Crystal & Space group & Method & Remark & net magnetization [μ_B/atom] \\
\hline
BaScO$_{2}$F & P4/mmm, no. 123 & r2SCAN meta-GGA & - & 0.00 \\
KNa$_{2}$Mg$_{2}$F$_{7}$ & I4/mmm, no. 139 & r²SCAN+rVV10 & - & 0.00 \\
CsBO2 & R-3c & r2SCAN meta-GGA & - & 0.00 \\
CuAl$_{3}$ & P4/mmm, no. 123 & r2SCAN meta-GGA & - & 0.00 \\
CsTlCuVTe$_{4}$ & Cc, no. 9 & r²SCAN+rVV10 & - & 0.00 \\
SrZnO$_{2}$ & Pnma, no. 62 & r2SCAN meta-GGA & - & 0.00 \\
SrHg4In2 & I4/mmm & r2SCAN meta-GGA & - & 0.00 \\
ZrSiTe & P4/nmm, no. 129 & DFT (PBEsol) & - & 0.00 \\
Au$_{2}$Mo$_{4}$S$_{9}$ & P2$_{1}$, no. 4 & HSE06+D3 & - & 0.00 \\
Y$_{2}$Zn$_{4}$HfO$_{4}$S$_{5}$ & P-4m2, no. 115 & r2SCAN meta-GGA & - & 0.00 \\
Sc$_{3}$BiN & Cmcm, no. 63 & r2SCAN meta-GGA & the magnetic order is undecided & 0.07 \\
CuTi$_{4}$Se$_{8}$ & P-3m1, no. 164 & r²SCAN+rVV10 & - & 0.00 \\
Ca$_{2}$C$_{3}$H$_{3}$IBr$_{3}$ & P-3, no. 147 & r2SCAN meta-GGA & - & 0.00 \\
Ge$_{2}$Si$_{5}$H$_{2}$ & Cmcm, no. 63 & r²SCAN+D4 & - & 0.00 \\
HfTa$_{2}$Ir$_{2}$CuInSn$_{2}$ & Imm2, no. 44 & r2SCAN meta-GGA & - & 0.00 \\
2H-TaTe$_{2}$ & - & r²SCAN+rVV10 & - & 0.00 \\